Within HSE06, La5Si2O12 (#12) is found to have a mean density of states in a window of roughly ±0.4 eV centred on E_F of 0.331 states/eV per atom. Si11C (#156) was studied in optPBE-vdW, where its mean density of states in a window of roughly ±0.4 eV centred on E_F equals 0.068 states/eV per atom. Within optB86b-vdW, SrMgPdGe2 (#22) is found to have a mean density of states in a window of roughly ±0.4 eV centred on E_F of 0.397 states/eV per atom. Within PBEsol, Ta10PdPt (#12) is found to have a mean density of states in a window of roughly ±0.4 eV centred on E_F of 0.858 states/eV per atom, a Voigt–Reuss–Hill shear modulus of 73.24 GPa, a Hill-averaged Young's modulus of 197.8 GPa, a largest normal-mode wavenumber at the simulation cell's Brillouin-zone center of 185.6 1/cm, a ν (Hill average) of 0.350 and a longitudinal wave speed c_L in a polycrystal of 4.310 km/s.